Computed values

HSE06 on r2SCAN geometries run on amorphous InGaZnO4, Ga atom (with a share of the trapped electrons; neighbours O at 1.88, 1.88, 1.90, 2.07 and 2.09 Å; nearest metal In at 2.93 Å; 2.24 Å from the defect) at an O vacancy (charge 0; the missing O was bonded to 3 In and 1 Ga; nearest metals In at 1.7 Å, In at 2.2 Å, Ga at 2.2 Å, In at 2.3 Å and Ga at 3.5 Å) (remark: such values missed their lab check; a learned potential made the glass; it may ionize in a larger cell) finished: ⁷¹Ga quadrupolar coupling constant C_Q = -20.6 MHz, quadrupolar asymmetry = 0.58